Simulation summary

Task: estimate the r2SCAN+U result for Sr2CrHfO6 (I4/m).
Answer: ΔHf -3.17 eV atom⁻¹

Q: What does r2SCAN give for Nb2VSi2 (P4/mbm)?
A: The ΔHf is -0.67 eV atom⁻¹.

Task: estimate the r2SCAN result for NaRa3PdO6 (R-3c).
Answer: ΔHf -1.93 eV atom⁻¹

Task: estimate the r2SCAN result for Sc2Ru3Sn5 (I-43m).
Answer: ΔHf -0.41 eV atom⁻¹

Task: estimate the r2SCAN result for HfFeGe (P4/nmm).
Answer: ΔHf -0.55 eV atom⁻¹

Q: What does r2SCAN give for Y6PdAg5 (Cmmm)?
A: The ΔHf is -0.41 eV atom⁻¹.

Q: What does r2SCAN+rVV10 give for C14H8Mn2N12W (P-1)?
A: The ΔHf is 0.05 eV atom⁻¹.

Q: What does r2SCAN give for BaCaCu2P2 (P-3m1)?
A: The ΔHf is -0.94 eV atom⁻¹.

Task: estimate the r2SCAN+rVV10 result for BiInS2 (P2).
Answer: ΔHf -0.53 eV atom⁻¹

Task: estimate the r2SCAN+rVV10 result for Na2Ag2UTe4 (C2/m).
Answer: ΔHf -0.78 eV atom⁻¹

Q: What does r2SCAN give for NaCuGa2Se4 (I-4)?
A: The ΔHf is -0.74 eV atom⁻¹.

Task: estimate the r2SCAN+rVV10 result for C15H17FeI2N2O3 (P-1).
Answer: ΔHf -0.17 eV atom⁻¹